crystal & space group & case & theory & ionization potential [eV] \\
\hline
(110) KAg3Se2 surface & C2/m & 8.5 Å thin film & SCAN & 5.2 \\